According to r2SCAN molecular dynamics, one impact of a neutral 5 eV Cl atom on amorphous SiO2 with 1.4 free OH per nm² (incident along the normal, on a line that passes 0.34 Å from O 0.6 Å below the top and 1.46 Å from Si 1.2 Å below the top, slab at 0 K, at the moment of the greatest force on the projectile) (remark: the total energy wasn't well conserved; one trajectory, not a mean; a learned potential made the glass) has a kinetic energy of the projectile of 2.28 eV.
At the rev-vdW-DF2//r2SCAN+rVV10 level, the reaction HBr(g) → HBr(surface, split or whole) on initially uncovered monoclinic-phase HfO₂ (1̄11) facet following adsorption of 10.7 HBr per square nanometre (cell area 1.31 nm²) (remark: not checked against measurements; a rebuilt layer, which a real surface needn't reach) shows a mean reaction energy (from 6.9 per nm² up to this coverage) of -0.26 eV.